First-principles data

Compound & Symmetry & Case & Method & Remark & ¹⁷O A$_{iso}$ [MHz] & Axial component of the ¹⁷O hyperfine tensor, (A∥ − A$_{iso}$)/2 [MHz] & ¹⁷O C$_{Q}$ [MHz] & Integrated spin magnetization in the atom's Voronoi volume [electrons] \\
\hline
monoclinic zirconium dioxide & P2$_{1}$/c, #14 & $\mathrm{Al_{Zr}}$–$\mathrm{C_{O}}$ pair, charge 0, spin 1/2, on the O site with 3 Zr at a mean 2.09 Å, about C1 symmetry, nucleus: O with 1 C at 1.45 Å and 3 Zr at 2.15 to 2.29 Å, 1.45 Å from the atom with the most spin & PBEsol on HSE06 geometries & this charge is never the stable one & -2.35 & -13.3 & -5.87 & 0.088 \\